Simulation summary

Formula, Space group, System, Method, Remark, Result
TiN(111) + 1 ML O (next-layer N sites) + 1/3 ML H (on O), -, "reaction O-H* + HfCp2Cl2 → O-Hf(C5H5)Cl2* + CpH (HfCp2Cl2 = dichlorobis(cyclopentadienyl)hafnium), in-plane cell area 0.93 nm², pressure of the gas 10 Pa", transition-state theory on rev-vdW-DF2//r2SCAN+rVV10, this method missed its lab check on sticking probabilities; a structure isn't fully relaxed; the path was followed in a higher electronic state; with estimated vibrations, "log10 of the first-order rate constant for reaction of the adsorbed species, in s⁻¹, at 250 °C -4.4"
one K atom on defect-free freestanding single-layer GaSe, -, -, rev-vdW-DF2 on r2SCAN+rVV10 geometries, the same calculation in r2SCAN+rVV10 missed its lab check, "binding energy at the most stable site, relative to the free atom (positive = bound) 1.26 eV; saddle-point energy for permeation relative to the free atom 1.59 eV"
electron-impact production of Br⁺ from gaseous CuBr with neutral Cu and 2 free electrons in the final state, -, -, r2SCAN-D4//ωB97X-D3(BJ), "not checked against measurements; includes a large, rough spin-orbit shift", 0 K thermochemical threshold energy 15.15 eV
2H-WS2, P63/mmc, C on W's site, DD-RSH-CAM, -, "shortest C–S separation, defect charge 0 1.78 Å; C off-site displacement, q = 0 1.18 Å; shortest C–S separation, defect charge -1 1.79 Å; C off-site displacement, q = -1 1.11 Å; shortest C–S separation, defect charge -2 1.82 Å; C off-site displacement, q = -2 0.80 Å"
gas-phase dissociation SiH(OEt)2 → SiH(OEt) + OEt, -, -, B2GP-PLYP-D3(BJ)//ωB97X-D3(BJ), not checked against measurements; a structure keeps a stray imaginary mode, ΔE_diss(0 K) 3.36 eV
elementary step Al(CH3)3* → Al(CH3)2* + CH3* on Mo(110) at an F precoverage of 7.1 nm⁻², -, slab area 1.12 × 10⁻¹⁴ cm² per cell, RPBE//rev-vdW-DF2, "the layer rearranges into a higher form than its reference, and a lower one may exist; no saddle, as the path falls straight to the products; the reactant is unbound in this method, so this means little", ΔE_max of the proposed path vs. adsorbed reactant 0.07 eV
"Si(111), with one H on each top Si atom", -, "reaction Si-H* + MoO2Cl2 → Si-MoO2Cl* + HCl (ligand exchange on a hydrogen-ended surface), 1.15 nm² cell", r2SCAN+rVV10, not checked against measurements, E_a from the adsorbed state 1.45 eV; E_TS − E(separated reactants) 1.16 eV; reverse reaction barrier relative to the adsorbed product state 0.72 eV; effective energy barrier including the desorption step (largest climb from any state to any later state) 1.45 eV
amorphous In-Ga-Zn-O (In:Ga:Zn = 5:1:6), -, "O atom (bonded to 3 In and 1 Zn; 2.18 Å from the defect) at interstitial H (charge +1; as a hydroxyl; nearest metals Zn at 2.2 Å, Zn at 2.5 Å, In at 2.6 Å, In at 2.7 Å and Ga at 2.9 Å)", LAK on r2SCAN geometries, such values missed their lab check; a learned potential made the glass, C_Q (e²qQ/h) of ¹⁷O 3.61 MHz
the gas-phase reaction AlH2(nPr) → AlH + C3H8, -, -, PBE0-D3(BJ), not checked against measurements, single-step enthalpy barrier at 298 K 227.3 kJ mol⁻¹; one-step entropy change on activation at 298 K and 1 bar -20 J/(mol K)
splitting of chemisorbed CHOH into adsorbed HCO and a hydrogen adatom on Al-terminated RuAl(100), -, -, rev-vdW-DF2, this method missed its lab check, activation energy from the adsorbed reactant 0.62 eV
β-Si3N4(0001) with 6.0 NH2 and 6.0 NH per nm², -, "band of the rock of NH2 bonded to Si (mixed with the Si-N stretch of NH2 bonded to Si; motion of the slab's own bonds; the higher in wavenumber of 2 such; 6 modes per cell) at the reacting site after the step N-MoF5* + NH3 → N-MoF4(NH2)* + HF (earlier: MoF6 binds at N-H and loses F as HF; one surface proton had also moved), 1.5 nm² cell", r2SCAN+rVV10, "such values missed their lab check in r2SCAN+rVV10; the product may have lower forms; less sure, as it couples to atoms that were held", intensity-weighted harmonic frequency ΣI_iω_i/ΣI_i 879 1/cm; harmonic band position after H → D exchange 709 1/cm
non-crystalline SiC hydrogenated to 42 at.% H (cell formula Si40C44H60), -, "reaction Si-H + H2 → Si-H + H2 of one molecule with one Si-H bond, at the bond giving the lowest saddle point located", rev-vdW-DF2 on r2SCAN+rVV10 geometries, "barely checked against measurements; the glass is a bond-switching model; probably about 0.2 eV too low, to judge by coupled cluster on molecules", reaction barrier measured from the molecule's most stable state beside the bond 2.27 eV
gaseous In(O2CH)2, -, name: bis(formato)indium, PBE0-D3(BJ)//ωB97X-D3(BJ), not checked against measurements, vertical ionization energy 8.59 eV; AIE 7.49 eV; electron affinity at the fixed neutral geometry 1.97 eV; adiabatic EA 2.80 eV; VDE of the anion 3.44 eV
bare C54-TiSi2(001), -, "surface Si atom (bonded to 2 Si and 4 Ti, and to Pt of the adsorbate; level with the adsorbate-free surface's top heavy atom; one of 2 alike) beside reacted Pt(MeCp)Me3 (split into C3H9Pt (on Si and Ti) and C6H7 (on Ti)), coverage 0.64 per nm²", r2SCAN ΔSCF on r2SCAN+rVV10 geometries, "its lab check passed, but had no case like this; the thin slab distorts; the surface is metastable, as it has a lower form; other products may be lower", Fermi-referenced Si 2p3/2 XPS binding energy calibrated to a single measured peak 99.27 eV; ΔE_B(Si 2p3/2) relative to the substrate line 0.30 eV; initial-state part of BE(Si 2p3/2) − BE(substrate Si 2p3/2) 0.39 eV; final-state contribution to the Si 2p3/2 core-level shift relative to the substrate peak -0.09 eV
cubic ZnS, -, "interstitial H atom next to an interstitial H atom, charge-state-specific ground-state geometry", DD-r2SCAN, the pair may not be bound; not checked against measurements, "trace of the relaxation volume tensor for q = +2, E_F at the VBM 28.3 Å^3; relaxation volume for q = +2, E_F at the CBM 48.1 Å^3; minimum dE_f/dε over defect orientations for biaxial tensile strain in the (001) plane, q = +2, E_F at the VBM -121 meV/%; biaxial strain coefficient of the defect formation energy ((001) plane, tensile positive), highest value over all orientations, charge state +2, Fermi energy at the valence-band edge -104 meV/%; dE_f/dε for uniaxial stress ∥ [110] (ε > 0 in tension, q = +2, E_F = E_VBM, min. over orientations) -76 meV/%; strain coefficient of the formation energy (tension positive) for uniaxial loading along [110] with free lateral relaxation, most positive over orientations, charge +2, Fermi level at E_V -48 meV/%"
Al(CH3CH(CH3)O)(N(CH3)2)2 adsorbed on Al-terminated Al3Ti(110), -, -, r2SCAN+rVV10//rev-vdW-DF2, the same calculation in rev-vdW-DF2 missed its lab check on binding energies, harmonic free energy of adsorption at 10 Pa and 200 °C -1.48 eV; harmonic free energy of adsorption at 10 Pa and 300 °C -1.13 eV; harmonic free energy of adsorption at 10 Pa and 400 °C -0.77 eV